First-principles data

compound & space group & case & expt. & functional & remark & result \\
\hline
Fe$_{4}$La$_{3}$CaO$_{12}$ & Pm & neutral O-site vacancy (V$_{O}$) (site 7 of 8), calculated in a cell of 40 atoms & - & GGA-PBEsol & - & DOS near E$_{F}$ (about ±0.4 eV) 0.439 states/eV per atom; DOS spin polarization near E$_{F}$ -63.86 %; M$_{tot}$ per cell 25.37 μB; largest atomic spin magnetic moment 3.166 μB \\
TaNbMoS5Se & P1 & - & - & DFT-LDA & - & DOS near E$_{F}$ (about ±0.4 eV) 0.613 states/eV per atom \\
Cr$_{2}$As & P4/nmm & - & ordered moment 0.4 μB (Cu2Sb type, for Cr, site M(I)) & r²SCAN & doubtful & DOS near E$_{F}$ (about ±0.4 eV) 0.614 states/eV per atom; DOS spin polarization near E$_{F}$ 3.80 %; largest atomic spin magnetic moment 3.315 μB \\
Nb$_{3}$Si$_{2}$ & P4/mbm & Cr replacing Nb (Cr$_{Nb}$) (6-fold site), 1 out of 18 & - & r²SCAN & - & DOS near E$_{F}$ (about ±0.4 eV) 0.531 states/eV per atom; DOS spin polarization near E$_{F}$ 8.31 %; M$_{tot}$ per cell 3.692 μB; largest atomic spin magnetic moment 2.880 μB \\
Ti4ZnN3 & P63/mmc & Al substituting for Zn, 25% Al & - & HISS & - & DOS near E$_{F}$ (about ±0.4 eV) 0.297 states/eV per atom \\
InPt$_{4}$Pd$_{4}$ & I4/mmm & - & - & N12 & - & DOS near E$_{F}$ (about ±0.4 eV) 1.039 states/eV per atom; E$_{mix}$ (ref. Pt$_{8}$In and Pd$_{8}$In, both I4/mmm) -25.61 meV per atom \\
Fe$_{2}$Mn$_{3}$Si$_{3}$ & P6$_{3}$/mcm & - & - & WC & - & DOS near E$_{F}$ (about ±0.4 eV) 0.772 states/eV per atom; DOS spin polarization near E$_{F}$ -40.14 %; largest atomic spin magnetic moment 2.887 μB \\
ZnTi$_{8}$Sb$_{2}$ & P$\bar{1}$ & neutral Zn antisite on the Ti site (Zn$_{Ti}$) (site 1 of 4), calculated in a cell of 33 atoms & - & GGA-PBEsol & doubtful: it relaxed to a cell whose proportions differ from the given one's by over 8% & DOS near E$_{F}$ (about ±0.4 eV) 1.101 states/eV per atom \\
Pt$_{2}$S$_{2}$SeTe & P3m1 & - & - & r²SCAN & - & DOS near E$_{F}$ (about ±0.4 eV) 0.210 states/eV per atom \\
Ni$_{4}$FeMn$_{5}$ & P4/m & - & - & AM05 & - & DOS near E$_{F}$ (about ±0.4 eV) 0.951 states/eV per atom; DOS spin polarization near E$_{F}$ 0.67 %; largest atomic spin magnetic moment 3.440 μB \\
NiCoCa$_{2}$N$_{2}$ & P4$_{2}$/mnm & C replacing N (C$_{N}$), 1 out of 8 & - & r²SCAN & - & DOS near E$_{F}$ (about ±0.4 eV) 0.338 states/eV per atom; DOS spin polarization near E$_{F}$ 33.67 %; M$_{tot}$ per cell 3.009 μB; largest atomic spin magnetic moment 1.255 μB \\
AlZnBaSi$_{2}$ & I$\bar{4}$m2 & neutral Al-site vacancy (V$_{Al}$), calculated in a cell of 25 atoms & - & HISS & - & DOS near E$_{F}$ (about ±0.4 eV) 0.216 states/eV per atom \\
BaAuSn3 & I4mm & - & - & rev-vdW-DF2 & - & DOS near E$_{F}$ (about ±0.4 eV) 0.318 states/eV per atom \\
NiCu2Al & Cm & neutral Cu vacancy (next to 3 Al and 9 Cu), 36-atom cell & - & GGA-PBEsol & - & DOS near E$_{F}$ (about ±0.4 eV) 0.533 states/eV per atom \\
TaSnTiSe$_{6}$ & P3m1 & Al replacing Sn (Al$_{Sn}$), 1 out of 4 & - & r²SCAN & - & DOS near E$_{F}$ (about ±0.4 eV) 0.361 states/eV per atom \\
CuWTi$_{2}$ & P4/mmm & neutral W antisite on the Ti site (W$_{Ti}$), calculated in a cell of 32 atoms & - & r2SCAN+rVV10 & - & DOS near E$_{F}$ (about ±0.4 eV) 0.928 states/eV per atom \\
ZnAgHf & P$\bar{6}$2m & neutral Ag-site vacancy (V$_{Ag}$) (next to 2 Ag, 3 Hf and 6 Zn), calculated in a cell of 27 atoms & - & r²SCAN & - & DOS near E$_{F}$ (about ±0.4 eV) 0.620 states/eV per atom \\
Ir$_{4}$La$_{2}$AsP$_{3}$ & P$\bar{4}$m2 & - & - & HSE12s & - & DOS near E$_{F}$ (about ±0.4 eV) 0.295 states/eV per atom \\
La2Zn6Ge3 & P-62m & Al substituting for Zn (7-fold site), 1 in 18 & - & r²SCAN & - & DOS near E$_{F}$ (about ±0.4 eV) 0.204 states/eV per atom \\
ScHCl & R$\bar{3}$m & Bi replacing Sc (Bi$_{Sc}$), 1 out of 8 & - & SG4 & - & DOS near E$_{F}$ (about ±0.4 eV) 0.192 states/eV per atom \\
Ag$_{3}$Sr$_{5}$ & Fmmm & neutral Sr-site vacancy (V$_{Sr}$) (4-fold site), calculated in a cell of 32 atoms & - & r2SCAN+D3(BJ) & - & DOS near E$_{F}$ (about ±0.4 eV) 0.679 states/eV per atom \\
NaCoCaBaN & Imma & - & - & r²SCAN & - & DOS near E$_{F}$ (about ±0.4 eV) 0.539 states/eV per atom \\
ScNi6P4 & P-6m2 & neutral P vacancy (9-fold site), 33-atom cell & - & optB88-vdW & - & DOS near E$_{F}$ (about ±0.4 eV) 0.560 states/eV per atom \\
Cr$_{23}$C$_{6}$ & Fm$\bar{3}$m & Mn replacing Cr (Mn$_{Cr}$) (3-fold site), 1 out of 23 & - & optB88-vdW & - & DOS near E$_{F}$ (about ±0.4 eV) 0.869 states/eV per atom \\